Computed values

Within r2SCAN, the (100) surface of YbCu4Cd (F-43m) (ending in 2 Cu over Cd) is found to have an electron work function of 4.10 eV. the MnP-type PdSn (1 0 0) surface (top layer Sn, then Pd) was studied in r2SCAN, where its electron work function equals 4.43 eV.